Simulation summary

trigonal Br$_{2}$Ga$_{21}$In$_{3}$S$_{12}$Te$_{10}$ in P31m, No. 157 (middle pair) was studied in HSE06+D3(BJ), where its calculated gap between filled and empty levels equals 0.067 eV. Within sX-LDA, Bi substituting for S (site 3 of 3) in CdS in R3m (1 in 12) is found to have a calculated gap between filled and empty levels of 0.000 eV and a largest spin moment on one atom of 0.385 μB. A Ru$_{\mathrm{Zn}}$ center in monoclinic O$_{4}$WZn in P2/c, No. 13 (1 in 4) was studied in r2SCAN0, where its calculated gap between filled and empty levels equals 2.973 eV. Within HSE, a Ge$_{\mathrm{Al}}$ center (site 4 of 5) in trigonal Al$_{5}$AsGaP$_{5}$ in P3m1, No. 156 (1 in 20) is found to have a calculated gap between filled and empty levels of 0.000 eV. Within HSE, V substituting for Ti in BaTiN2 in P4/nmm (1 in 8) is found to have a calculated gap between filled and empty levels of 1.286 eV, a net spin moment of the cell of 1 μB and a largest spin moment on one atom of 0.758 μB. Within HSE, Sn substituting for As (site 2 of 6) in In6AlAs6Sb in Cm (1 in 18) is found to have a calculated gap between filled and empty levels of 0.000 eV. Within HSE, a V$_{\mathrm{N}}^{×}$ center (site 2 of 3) in monoclinic Al$_{4}$Ga$_{2}$N$_{3}$P$_{3}$ in Cm, No. 8 (24-atom cell) is found to have a calculated gap between filled and empty levels of 0.000 eV. Within mBEEF, tetragonal AsGaInSb in P$\bar{4}$m2, No. 115 is found to have a calculated gap between filled and empty levels of 0.000 eV. Within HSE, a W$_{\mathrm{Mn}}$ center (next to 4 Co and 4 Mn) in cubic AlCoMn$_{2}$ in F$\bar{4}$3m, No. 216 (1 in 16) (remark: doubtful) is found to have a calculated gap between filled and empty levels of 0.000 eV, a net spin moment of the cell of 63 μB and a largest spin moment on one atom of 3.847 μB. Within GGA-PBEsol, a Ga$_{\mathrm{Ge}}$ center in monoclinic Br$_{2}$FGeRb in P2$_{1}$/m, No. 11 (1 in 6) is found to have a calculated gap between filled and empty levels of 0.618 eV. Within r²SCAN, a neutral O vacancy (next to 1 Al and 2 V) in AlVO4 in P2/c (24-atom cell) is found to have a calculated gap between filled and empty levels of 0.240 eV. A Nd$_{\mathrm{La}}$ center in rhombohedral GaLaO$_{3}$ in R$\bar{3}$c, No. 167 (12.5% Nd) was studied in DD-RSH-CAM, where its calculated gap between filled and empty levels equals 6.841 eV, its net spin moment of the cell equals 3 μB and its largest spin moment on one atom equals 2.928 μB. Within DD-r2SCANH, a Rb$_{\mathrm{Ba}}$ center in cubic BaLa$_{2}$O$_{4}$ in Fd$\bar{3}$m, No. 227 (1 in 4) is found to have a calculated gap between filled and empty levels of 0.000 eV, a net spin moment of the cell of 1 μB and a largest spin moment on one atom of 0.117 μB. An Au$_{\mathrm{Si}}$ center in B20 CoSi in P2$_{1}$3, No. 198 (1 in 16) was studied in vdW-DF2 (remark: doubtful: the moment doesn't fit the electron count, so bands are partly filled on this k-mesh), where its calculated gap between filled and empty levels equals 0.000 eV. Within HSE, a neutral Cu interstitial in InGa5Al2N8 in P3m1 (48-atom cell) is found to have a calculated gap between filled and empty levels of 0.000 eV. Within rVV10, Sn substituting for Cu in orthorhombic CuGeO3 in Pmma (1 in 6) (remark: not the ground state; doubtful: the moment doesn't fit the electron count, so bands are partly filled on this k-mesh) is found to have a calculated gap between filled and empty levels of 0.000 eV. Within DD-r2SCANH, a Cd$_{\mathrm{La}}$ center (site 2 of 2) in triclinic La$_{2}$O$_{9}$W$_{2}$ (1 in 4) is found to have a calculated gap between filled and empty levels of 2.931 eV, a net spin moment of the cell of 1 μB and a largest spin moment on one atom of 0.552 μB. A H$_{\mathrm{i}}^{×}$ center in cubic BIn$_{3}$N$_{4}$ in P$\bar{4}$3m, No. 215 (64-atom cell) was studied in r2SCAN-L, where its calculated gap between filled and empty levels equals 0.000 eV. Within HSE, trigonal As$_{4}$GaIn$_{5}$Sb$_{2}$ in P3m1, No. 156 is found to have a calculated gap between filled and empty levels of 0.025 eV. Within HSE, a Bi$_{\mathrm{Te}}$ center in monoclinic Cd$_{2}$Se$_{3}$TeZn$_{2}$ in C2, No. 5 (1 in 4) is found to have a calculated gap between filled and empty levels of 0.000 eV and a largest spin moment on one atom of 0.322 μB. A V$_{\mathrm{Te}}^{×}$ center (site 3 of 7) in trigonal Bi$_{2}$S$_{2}$Sb$_{4}$Te$_{7}$ in P3m1, No. 156 (45-atom cell) was studied in HSE06+D3(BJ), where its calculated gap between filled and empty levels equals 0.187 eV. Within vdW-DF2, HgZnTe2 in P3m1 is found to have a calculated gap between filled and empty levels of 0.000 eV. A neutral Cl vacancy (1-fold site) in FeCl4 in Cmmm (40-atom cell) was studied in r2SCAN+rVV10 (remark: doubtful: the moment doesn't fit the electron count, so bands are partly filled on this k-mesh), where its calculated gap between filled and empty levels equals 0.000 eV. A Sb$_{\mathrm{Ti}}$ center in a sheet of HfS$_{8}$Ti$_{2}$Zr (1 in 6) was studied in optB88-vdW, where its calculated gap between filled and empty levels equals 0.000 eV.